Calculated properties

Task: estimate the r2SCAN meta-GGA result for jadeite-type NaAlGe2O6 (C2/c).
Answer: density 4.37 g/cm³, energy above competing phases -5 meV/atom and cohesive energy 5.20 eV/atom

Q: What does DFT (PBE) give for SrAu3Ge (P4/nmm)?
A: The density is 10.93 g/cm³, the energy above competing phases is -18 meV/atom, the cohesive energy is 3.42 eV/atom and the states at Fermi level is 0.44 per eV per atom.

Q: What does r2SCAN meta-GGA give for NpPuO6 (P-1)?
A: The density is 6.78 g/cm³, the energy above competing phases is 49 meV/atom and the cohesive energy is 5.86 eV/atom.

Q: What does DFT (PBE) give for Ba2WMo3P4 (P4_2/mcm)?
A: The density is 6.88 g/cm³, the cohesive energy is 5.14 eV/atom and the states at Fermi level is 0.61 per eV per atom.

Task: estimate the r2SCAN+rVV10 result for TlSrCl3 (Pnma).
Answer: density 4.59 g/cm³ and cohesive energy 3.88 eV/atom

Task: estimate the r2SCAN+rVV10 result for inverse perovskite LiBaF3.
Answer: density 5.38 g/cm³, energy above competing phases -38 meV/atom and cohesive energy 5.15 eV/atom
As measured, it has a density of 5.2 g/cm³.

Task: estimate the r2SCAN meta-GGA result for BaZn2O3 (Immm).
Answer: density 6.59 g/cm³, energy above competing phases 23 meV/atom and cohesive energy 4.28 eV/atom

Q: What does r2SCAN meta-GGA give for Rh2TiAl (Fm-3m)?
A: The density is 8.31 g/cm³, the energy above competing phases is 18 meV/atom, the cohesive energy is 5.85 eV/atom and the states at Fermi level is 0.72 per eV per atom.

Task: estimate the r2SCAN+D4 result for WO2Cl2 (Pmc21).
Answer: density 4.01 g/cm³
As measured, WO2Cl2 (phase not stated) has a density of 4.67 g/cm³.

Q: What does DFT (PBE) give for FeB-type ThSi?
A: The density is 8.89 g/cm³, the energy above competing phases is -52 meV/atom, the cohesive energy is 6.12 eV/atom and the states at Fermi level is 0.66 per eV per atom.
Experimentally, it has a density of 9.03 g/cm³.

Q: What does r2SCAN meta-GGA give for AcBeGe (P-6m2)?
A: The density is 7.49 g/cm³, the energy above competing phases is -37 meV/atom, the cohesive energy is 4.33 eV/atom and the states at Fermi level is 0.29 per eV per atom.

Q: What does DFT (PBE) give for IrPtBe2 (Fm-3m)?
A: The density is 15.07 g/cm³, the energy above competing phases is -55 meV/atom, the cohesive energy is 5.78 eV/atom and the states at Fermi level is 0.19 per eV per atom.

Task: estimate the r2SCAN meta-GGA result for NaBiO3 (Cmcm).
Answer: density 7.05 g/cm³, energy above competing phases 46 meV/atom and cohesive energy 3.59 eV/atom
Experiment gives NaBiO3 (R-3) a density of 6.5 g/cm³ (given as relative density).

Q: What does r2SCAN+rVV10 give for La3CO2 (P-3m1)?
A: The density is 6.92 g/cm³, the energy above competing phases is 40 meV/atom, the cohesive energy is 6.53 eV/atom and the states at Fermi level is 0.24 per eV per atom.

Task: estimate the r2SCAN+rVV10 result for vacancy-ordered double perovskite Rb2PtBr6.
Answer: density 5.07 g/cm³, energy above competing phases -129 meV/atom and cohesive energy 3.04 eV/atom

Q: What does r2SCAN+rVV10 give for CaThSi3 (Cmcm)?
A: The density is 5.51 g/cm³, the energy above competing phases is 29 meV/atom, the cohesive energy is 5.21 eV/atom and the states at Fermi level is 0.59 per eV per atom.

Q: What does r2SCAN+rVV10 give for cubic perovskite RbPaO3?
A: The density is 7.26 g/cm³, the energy above competing phases is -160 meV/atom and the cohesive energy is 6.64 eV/atom.

Q: What does DFT (PBE) give for ScNb9 (P4/mmm)?
A: The density is 7.83 g/cm³, the energy above competing phases is 54 meV/atom, the cohesive energy is 6.65 eV/atom and the states at Fermi level is 1.47 per eV per atom.

Q: What does r2SCAN+rVV10 give for BaAgScTe3 (Cmcm)?
A: The density is 6.15 g/cm³, the energy above competing phases is 21 meV/atom and the cohesive energy is 4.20 eV/atom.

Task: estimate the r2SCAN+rVV10 result for Ti2Rh (I4/mmm).
Answer: density 7.30 g/cm³, cohesive energy 5.88 eV/atom and states at Fermi level 0.39 per eV per atom
Experiment gives Ti2Rh (phase not stated) a density of 6.76 g/cm³.

Task: estimate the r2SCAN meta-GGA result for Li2PbZn3Cl12 (P-31m).
Answer: density 3.36 g/cm³, energy above competing phases 33 meV/atom and cohesive energy 2.79 eV/atom

Q: What does r2SCAN meta-GGA give for BeMoO4 (I-4)?
A: The density is 2.44 g/cm³, the energy above competing phases is 13 meV/atom and the cohesive energy is 5.82 eV/atom.

Q: What does r2SCAN+rVV10 give for BaOsO5 (Cm)?
A: The density is 6.21 g/cm³, the energy above competing phases is 59 meV/atom and the cohesive energy is 5.29 eV/atom.

Task: estimate the r2SCAN meta-GGA result for cubic GaP.
Answer: density 4.13 g/cm³, energy above competing phases -459 meV/atom and cohesive energy 3.64 eV/atom
In the lab, GaP (F-43m) shows a density of 4.13 g/cm³ (theoretical density) and a cohesive energy of 3.56 eV per atom.